r2SCAN-D4//ωB97X-D3(BJ) gives the gas-phase dissociative electron attachment e⁻ + Ge(allyl)Cl3 → Ge(allyl)Cl2⁻ + Cl (remark: not checked against measurements) a thermodynamic energy threshold E_thr at 0 K of 0.93 eV. HISS predicts that a Se_Si center in zinc-blende Si₀.₅Ge₀.₅ (atomically ordered alloy, net magnetization 1 μB/cell (q = +1), 0 μB/cell (q = 0)) (remark: such values missed their lab check) has an E_rel (q = +1, from the q = 0 geometry) of 0.03 eV, an electron–phonon coupling strength (Huang–Rhys factor) in charge state +1, from the geometry of charge state 0 of 0.91, a ħΩ (charge +1, +1/0 configuration coordinate) of 28 meV, an E_rel (q = 0, from the q = +1 geometry) of 0.03 eV, an electron–phonon coupling strength (Huang–Rhys factor) in charge state 0, from the geometry of charge state +1 of 0.90 and a ħΩ (charge 0, +1/0 configuration coordinate) of 28 meV. transition-state theory on ωB97M(2)//PBE0-D3(BJ) predicts that the gas-phase reaction SeHI → Se + HI (remark: not checked against measurements; the products need a change of spin) has a log10(k∞/s⁻¹) at 200 °C of -11.2, a log10(k∞/s⁻¹) at 300 °C of -6.9 and a log10(k∞/s⁻¹) at 400 °C of -3.8. RPBE//r2SCAN+rVV10 predicts that the reaction N-H* + TiCl4 → N-TiCl3* + HCl (first ligand exchange) on AlN(10-10) with Al-NH₂ and N-H surface groups, one on each top Al and N atom (surface supercell of 0.93 nm²) (remark: not checked against measurements) has a pre-reaction adsorption energy, negative when bound of 0.03 eV.